Simulation summary

compound, symmetry, case, experimental value, method, remark, result
F₈PdPt, "C2, #5", "(100) face, film thickness 10.1 Å", -, DFT-LDA, -, calculated band gap 0.0 eV
ordered Hf₀.₇₅Zr₀.₂₅Se₁.₂₅Te₀.₇₅, "Pm, #6", "neutral zirconium on the hafnium site (site 3 of 3), 24-atom supercell, referenced to the pure elements", -, GGA-PBE, doubtful: it includes the strain energy of another functional's geometry, formation energy -0.1 eV
bcc barium metal, -, -, Poisson's ratio 0.28 (bcc), GGA-PBE, -, Poisson's ratio (Hill average) 0.233
CuAu2, C2/c, "(001) surface, 6.8 Å film", -, GGA-PBEsol, -, mean distance to the nearest neighbour 2.700 Å; distance between the film's outermost nuclei 4.646 Å; shortest distance between two atoms 2.666 Å
CSi₇, "P1̄, #2", "boron substitutional on carbon, 1 out of 4", -, optB88-vdW, doubtful: it includes the strain energy of another functional's geometry, substitution energy -0.7 eV
NbSSe, "P6₃mc, #186", "2D sheet, 4L", -, PBE+D3(BJ), -, density of states within about 0.2 eV of the Fermi level 0.868 states/eV per atom
GaSc₆Te₂, "P6̄2m, #189", "neutral tellurium vacancy defect, 27-atom supercell, referenced to the pure elements", -, GGA-PBE, doubtful: it includes the strain energy of another functional's geometry, formation energy 3.9 eV
w-BN, P63mc, under +1.5% of biaxial strain in the (0001) plane, "unstrained BN (hexagonal, P63/mmc): band gap 6.4 eV (approximate)", HSE, -, calculated widest gap near the Fermi level 6.699 eV; calculated gap between filled and empty levels 6.699 eV
AlSb, F-43m, "(110) surface, 13.2 Å film", "ionisation energy 5.22 eV (single crystal, (110) face, 2e+17 carriers per cm³, 300 K, p-type, photoemission threshold)", HSE, -, ionization energy 5.3 eV
schiavinatoite (BNbO₄), -, "(110) face, film thickness 4.4 Å", -, GGA-PBE, -, electron affinity 5.4 eV
AlCdIn₂Ni₄Zr₂, "Amm2, #38", -, -, GGA-PBE, "doubtful: the average over energy may be far from the value at the Fermi level itself, and can even change the other way", density of states within about 0.4 eV of the Fermi level 0.599 states/eV per atom
ordered AlAs₀.₅P₀.₅, "P4̄m2, #115", -, -, HSE, -, calculated band gap 2.1 eV
Ge5C, P-62m, -, -, DFT-LDA, -, density of states within about 0.4 eV of the Fermi level 0.050 states/eV per atom
baddeleyite titania, -, "(001) face, film thickness 12.3 Å", -, GGA-PBEsol, -, mean distance to the nearest neighbour 1.840 Å; distance between the film's outermost nuclei 11.95 Å; shortest distance between two atoms 1.779 Å
AlRhTa2O8, Imm2, -, -, GGA-PBEsol, -, shear modulus (Hill average) 104.7 GPa; Young's modulus (Hill average) 274.0 GPa; highest zone-centre vibration of the computed cell 845.5 cm⁻¹; energy of mixing from RhTaO4 and AlTaO4 in the I41md structure 8.271 meV/atom; Poisson's ratio (Hill average) 0.308; longitudinal speed of sound in a polycrystal 6.862 km/s
CrB-type CaSi, Cmcm, "(100) surface, 4.5 Å film", -, DFT-LDA, -, calculated band gap 0.0 eV